Calculated properties

F6GaTa (#225) | r2SCAN+SOC | E_form -3.03 eV per atom
Al2SiO5 (Cmcm) | r2SCAN | total (electronic + ionic) dielectric constant 11.3; vs lab value: Al2SiO5 (sillimanite, Pnma): static permittivity 9.29
AlScSn (#139) | PBEsol (remark: without LO-TO splitting) | highest-frequency Γ mode without LO–TO splitting 300 cm^-1
TiRuAl2 (Fm-3m) | PET-OMat-S (machine-learned potential) (remark: doubtful: the cell is unstable against strain in DFT) | C11 137.3 GPa | C12 150.1 GPa | C44 87.06 GPa
rutile GeO2, -2% [110] uniaxial strain | r2SCAN | cell length a 4.361 Å | lattice parameter c 2.891 Å | crystal density 6.320 g/cm3 | average nearest-neighbor distance 1.874 Å | shortest center-to-vertex distance in the Ge coordination polyhedron 1.867 Å | longest Ge–X distance (X = first-shell neighbor) 1.899 Å; vs lab value: unstrained GeO2 (rutile, P42/mnm): a = 4.395, c = 2.859 Å; unstrained GeO2 (tetragonal, P42/mnm): density 6.239 g/cm³ (298 K)
N2TiZn (#156) | r2SCAN | atomic volume 10.6 Å³/atom
AlInO2Cl2 (Pmm2) | optB88-vdW | atomic volume 17.3 Å³/atom
ordered CdS0.25Se0.5Te0.25 (#115), at p = 4 GPa | PBEsol+D3(BJ)-ATM | atomic volume 26.1 Å³/atom